compound  symmetry  functional  computed VBM–CBM gap [eV]
ScH2Br  No. 166  DFT-HSE06  0.88